Simulation summary

r²SCAN+rVV10 run on bare Pt(111), inhibitor layer of aniline (bound by aniline → aniline*), 1.67 nm² cell, 0.6 molecules per nm² finished: work function = 4.74 eV
RPBE on rescaled r²SCAN geometries run on cubic nickel monoaluminide (Pm3̄m, cubic), freestanding 1.82 nm (110) film, thickness: 9 atomic layers, adsorbate: H (ordered, top side only), coverage: 8.6 atoms/nm² (remark: this method missed its lab check on elements' work functions) finished: mean work function φ (upper and lower surfaces) = 4.44 eV
RPBE on rescaled r²SCAN geometries run on cubic gold (Fm3̄m, cubic), unsupported nanowire of diameter 0.47 nm with its axis along [111], made, 7 atoms per period (remark: this method missed its lab check on elements' work functions) finished: work function = 5.22 eV
r²SCAN+rVV10 run on clean molybdenum (110) surface, inhibitor layer of acetic acid (bound by AcOH → C2H3O* + O* + ½ H2), grafting density 0.7 molecules/nm², 1.54 nm² simulation cell (remark: the first product reacted further) finished: work function = 4.50 eV
PBEsol on rescaled r²SCAN geometries run on cubic AlPt (P2₁3, cubic), unsupported nanowire of diameter 0.48 nm with its axis along [100], made, 6-atom Al₃Pt₃ repeat unit (remark: this method missed its lab check on elements' work functions; partly reconstructed from the ideal cut) finished: work function = 4.53 eV
r²SCAN+rVV10 run on pseudomorphic Au overlayer on Pt(100), coverage of 1 monolayer finished: work function = 5.36 eV, shortest bond from the contact layer to a substrate Pt atom = 2.86 angstrom, Bader partial charge per atom in the first layer = -0.01 e, absolute value of the Hirshfeld-projected spin moment per atom, top layer = 0.00 Bohr magnetons, Ed − EF of the surface layer = -3.45 eV
r²SCAN+rVV10 run on bare TiN(100), full inhibitor layer of butylsilane (bound by SiH3(nBu) → SiC4H11* + ½ H2), 1.78 nm² cell, 5.6 molecules per nm² (remark: its electronic state is in doubt; the full layer is unfavourable at 200 °C and 100 Pa) finished: work function = 4.18 eV
r²SCAN+rVV10 run on pseudomorphic Mg film on the bare TaC(100) surface, 2 ML thick finished: work function = 3.62 eV, shortest bond from the contact layer to a substrate C atom = 2.22 angstrom, absolute value of the Hirshfeld-projected spin moment per atom, top layer = 0.00 Bohr magnetons
RPBE on rescaled r²SCAN geometries run on cubic iridium (Fm3̄m, cubic), freestanding 0.96 nm (100) film, 5-layer slab (remark: this method missed its lab check on elements' work functions) finished: work function = 5.41 eV
rev-vdW-DF2 run on NO overlayer on CoAl(110) with both Al and Co exposed, 0.91 nm² of surface per periodic cell finished: work function at a coverage of 1.1 per nm² = 5.26 eV, average QTAIM (Bader) charge per adsorbate at 1.1 nm⁻² = -0.70 e, work function at a coverage of 4.4 per nm² = 5.74 eV, average QTAIM (Bader) charge per adsorbate at 4.4 nm⁻² = -0.65 e, work function at a coverage of 6.6 per nm² = 5.34 eV, average QTAIM (Bader) charge per adsorbate at 6.6 nm⁻² = -0.88 e
r²SCAN+rVV10 run on pseudomorphic Nb overlayer on Mo(110), 2 ML thick finished: work function = 4.83 eV, shortest bond from the contact layer to a substrate Mo atom = 2.80 angstrom, Bader partial charge per atom in the first layer = 0.27 e, absolute value of the Hirshfeld-projected spin moment per atom, top layer = 0.00 Bohr magnetons, Ed − EF of the surface layer = 0.99 eV
r²SCAN+rVV10 run on bare W(110), inhibitor layer of acetylacetone (enol) (bound by Hacac → C5H7O2* + ½ H2), 1.48 nm² cell, 0.7 molecules per nm² (remark: this form may be reached only by further steps) finished: work function = 4.38 eV